F on the O site next to an O vacancy defect in m-HfO₂ (on the O site with 4 Hf neighbours at a mean 2.20 Å and the O site with 3 Hf neighbours at a mean 2.08 Å, net spin 1 μB at charge +2 and 0 μB at charge +1, in a metastable form at charge +2) was studied in HISS (remark: the pair isn't bound at some charges; the host also self-traps holes; such values missed their lab check), where its vertical emission energy for radiative hole capture at charge state +1 equals 2.98 eV and its E_abs for hole photoemission to the valence band from q = +2 (vertical) equals 5.10 eV.
Within ωB97M-V/SMD//B3LYP-D4 with no outer waters, [Pb(HO₂)(OH)(H₂O)₂](aq) (distorted seesaw, singlet, ligand bound by 1 O, protonated at O; ligand, in any protonation state: peroxide) is found to have a HOMO eigenvalue of -8.841 eV, an energy of the lowest unoccupied molecular orbital (which may be diffuse) of 0.762 eV, a solvation energy ΔE_solv in implicit solvent of -156.3 kJ/mol and a magnitude of the dipole moment of 10.59 D.
A Zn atom (neighbours O at 1.92, 1.95 and 2.00 Å; nearest metal Zn at 2.93 Å; 1.85 Å from the defect) at an O vacancy (charge +1; the missing O was bonded to 1 Ga and 3 Zn; nearest metals Ga at 1.8 Å, Zn at 1.9 Å, Zn at 2.1 Å, Zn at 2.6 Å and Zn at 3.3 Å) in amorphous In-Ga-Zn oxide (In:Ga:Zn = 1:3:6) was studied in DFT-r2SCAN (remark: not checked against measurements; a learned potential made the glass; the isotropic part lacks core polarization; this form is never the stable one in HSE06), where its isotropic part of the ⁶⁷Zn hyperfine interaction equals 136 MHz, its ⁶⁷Zn hyperfine tensor eigenvalue closest to zero equals 127 MHz, its ⁶⁷Zn hyperfine coupling Ayy (intermediate-magnitude principal value) equals 130 MHz and its ⁶⁷Zn hyperfine coupling Azz (largest-magnitude principal value) equals 151 MHz.
Within DD-PBE0 on r²SCAN geometries, an interstitial Ca atom in organosilicate glass (SiCOH) with 25% CH₂ bridges (mean over cells' lowest sites) (remark: not checked against measurements; the glass is a bond-switching model) is found to have a (2+/0) transition level above the valence band of 5.19 eV.
the reaction Ti(N(CH3)2)4* → Ti(N(CH3)2)3* + N(CH3)2* on Si-terminated C54-TiSi2(111) was studied in rev-vdW-DF2 (remark: this method puts whole depositions too far uphill), where its ΔE of reaction with adsorbates at infinite separation equals -0.41 eV.
An N atom (in C6H18N3Sn; bonded to 2 C and Sn, and to Ru of the surface; one of 2 alike) of reacted Sn(NMe2)4 (split into C6H18N3Sn (on Ru) and C2H6N (on Ru)) on bare (0001)-oriented ruthenium surface (coverage 0.99 per nm²) was studied in r²SCAN+rVV10 (remark: other products may be lower), where its d_min(N–C) equals 1.46 Å, its max. N-C bond distance equals 1.47 Å, its d_N-Sn equals 2.19 Å, its interatomic distance of the N-Ru bond (adsorbate to substrate) equals 2.24 Å and its height relative to the topmost heavy atom of the surface before adsorption equals 2.3 Å.
SiCl₃F adsorbed on the (110) facet of Mo₃Si with Si as the terminating layer was studied in rev-vdW-DF2, where its ΔE_ZPE,ads equals 0.02 eV, its adsorbate net charge from Bader charge analysis equals -0.05 e, its adsorption-induced work function shift Δφ for a surface area of 1.35 nm² per adsorbate equals -0.02 eV and its highest-frequency harmonic mode of the adsorbate equals 899 1/cm.
Within HSE06-D3(BJ)//r²SCAN+rVV10, the reaction SiH4(g) → SiH3* + H* (dissociative adsorption) at two top atoms that surface each other across a trough (bare Si and bare Si) on H-covered Si(110) surface, apart from the reacting sites (1.25 nm² cell) (remark: not checked against measurements) is found to have a reactant adsorption energy (negative if bound) of -0.28 eV and an E_rxn (product vs. separated reactants) of -2.51 eV.
gaseous Mg(OEt) (name: ethoxomagnesium) was studied in ωB97X-D3(BJ), where its zero point energy (ZPE) equals 1.901 eV.
An O atom (bonded to 1 In, 1 Ga and 1 Zn; 2.57 Å from the defect) at interstitial H (charge -1; as a hydroxyl; nearest metals Ga at 2.4 Å, In at 2.6 Å, In at 2.6 Å, Zn at 3.0 Å and Ga at 3.2 Å) in a-InGaZnO₄ cooled at a rate of 270 × 10¹² K/s was studied in DFT-r2SCAN (remark: such values missed their lab check; a learned potential made the glass; it may ionize in a larger cell; metals trap two of the electrons, and in HSE06 such forms are almost never as stable as charge +1; includes a lasting rearrangement of the glass), where its ¹⁷O NMR quadrupolar coupling parameter C_Q equals 5.01 MHz and its ηQ equals 0.46.
Within r²SCAN+rVV10, the reaction O-H* + Ta(NMe2)5 → O-Ta(NMe2)4* + HNMe2 (Ta(NMe2)5 = pentakis(dimethylamido)tantalum) at a full inhibitor layer of (dimethylamino)trimethylsilane (bound by SiMe3(NMe2) + H* → SiC3H9* + C2H7N; 2.8 per nm²), less one molecule per cell, on amorphous SiO₂ surface with an OH density of 4.1 nm⁻² (1.45 nm² cell) (remark: one patch of a glass that a learned potential made; the slab has a lower form) is found to have a H–N distance between the reacting atoms in the transition state of 1.08 Å, a Ta–O distance between the reacting atoms in the transition state of 3.12 Å, an O–H distance between the reacting atoms in the transition state of 1.50 Å and a Ta–N distance between the reacting atoms in the transition state of 2.38 Å.
Within HSE06 on r²SCAN+rVV10 geometries, h-BN-like AlN constrained to flat layers with 25% cation-site In forming continuous columns along [0001] (stress-free, Al36In12N48 cell) (remark: not checked against measurements) is found to have a highest occupied level relative to that of the wurtzite phase, aligned at the anions of 0.90 eV and a CBO with respect to the wurtzite phase (anion-aligned, positive if higher than in wurtzite) of 0.19 eV.